DFT results

Ba2Zn4Ga3Ge (C222), neutral Ga vacancy (5-fold site), 30-atom cell, from the pure elements by HSE06 (remark: doubtful: it includes the strain energy of another functional's geometry) => formation enthalpy 1.48 eV